Computed values

[r2SCAN] Ba2Rh3Ga in R-3m, No. 166: total magnetic moment per atom = 0.00 μ_B/atom
[PBE (216 sites) and PyCCE] NV⁻ in diamond at (+1.5, −0.5, 0)% strain, 0.5% ¹³C: isotropic part of the ¹³C hyperfine tensor at C1 = 112 MHz, number of nuclear memories per center = 0.177, FID time T2* = 3.98 µs
[r2SCAN] NaLa in P-3m1: E_form = 0.04 eV/atom
[PBE] RuAl with 6% Ti for Al: glide-plane antiphase boundary energy γ_APB = 663 mJ/m², APB energy on the cross-slip plane = 926 mJ/m², solute-induced Δa/a₀ = 0.327 %
[r2SCAN] Ca2AcCu2Si2 in C2/m: ρ_calc = 4.85 g/cm^3, E_coh = 4.00 eV/atom, D(EF) = 0.509 per eV per atom
[r2SCAN] BaLa2ZnO5 in I4/mcm, No. 140: ρ_calc = 6.74 g/cm^3, decomposition energy ΔEd (compound minus competing phases) = -18 meV atom⁻¹, E_coh = 5.91 eV/atom
[r2SCAN+rVV10] BaHg2CdS4 in I222, No. 23, (010) slab: semilocal ionization energy = 6.76 eV, semilocal electron affinity χ = E_vac − EC = 5.06 eV
[r2SCAN] WC on 1.4 nm HfO2 and 0.4 nm SiO2, oxygen plane with 3 N: Vth = 0.0413 V, Qch/q = 15.4 10¹²/cm², gate effective work function = 4.23 eV